At the PET-OMat-S (machine-learned potential) level, GeHf5N8 [I-4] shows a formation energy per atom of -1.27 eV per atom.
According to MACE-MPA-0 (machine-learned potential), tetragonal CoMoTi2 [P4/mmm] has a formation energy per atom of -0.26 eV per atom.
According to DFT (PBE), hexagonal Ta3C2 [P6_3/mmc] has a formation energy per atom of -0.38 eV per atom.
According to r2SCAN meta-GGA, IrCu [P-6m2] has a formation energy per atom of 0.12 eV per atom.
According to DFT (PBEsol), Ta3CP2 [R32] has a formation energy per atom of -0.59 eV per atom.
At the DFT (PBEsol) level, monoclinic ordered Ga0.75Al0.25N [Cm] shows a formation energy per atom of -0.83 eV per atom.
According to r2SCAN meta-GGA, orthorhombic Te2V2O9 [Fdd2] (remark: doubtful: it includes the strain energy of another functional's geometry) has a formation energy per atom of -1.84 eV per atom.
According to DFT (PBEsol), MnPtCoNi5 [Pmmm] has a formation energy per atom of -0.04 eV per atom.
At the r2SCAN meta-GGA level, BaCaHf2O6 [Imm2] (remark: doubtful: it includes the strain energy of another functional's geometry) shows a formation energy per atom of -3.68 eV per atom.
According to MACE-MPA-0 (machine-learned potential), Cs2SnPbBr3Cl3 [Pmmm] has a formation energy per atom of -1.51 eV per atom.
At the revPBE level, PbSi6C7 [R3m] (remark: doubtful: it includes the strain energy of another functional's geometry) shows a formation energy per atom of 0.17 eV per atom.
According to DFT (PBEsol), trigonal Y2Ge2O5 [P-3m1] (remark: doubtful: it includes the strain energy of another functional's geometry) has a formation energy per atom of -2.20 eV per atom.
At the AM05 level, Cu3Sn2Sb2 [Cm] (remark: doubtful: it includes the strain energy of another functional's geometry) shows a formation energy per atom of 0.02 eV per atom.
At the PET-MAD-S 1.6 (machine-learned potential) level, Ba3Zr3In2N2 [P-4m2] shows a formation energy per atom of -0.50 eV per atom.
According to PET-OMAD-S (machine-learned potential), orthorhombic Mg3W2 [Fmmm] has a formation energy per atom of 0.45 eV per atom.
At the DFT (PBE) level, hexagonal In2Co2AgAu [P-6m2] (remark: not the ground state) shows a formation energy per atom of 0.26 eV per atom.